DFT results

Crystal; Theory; CBO (In₀.₁₂₅Al₀.₁₈₇₅Ga₀.₆₈₇₅As − GaAs) [eV]; VBO (GaAs − In₀.₁₂₅Al₀.₁₈₇₅Ga₀.₆₈₇₅As) [eV]; Theoretical band gap Eg of GaAs [eV]; Theoretical band gap Eg of In₀.₁₂₅Al₀.₁₈₇₅Ga₀.₆₈₇₅As [eV]
interface of GaAs with In₀.₁₂₅Al₀.₁₈₇₅Ga₀.₆₈₇₅As grown on GaAs(001); HSE06 + SOC; 0.0319; 0.0474; 1.30; 1.38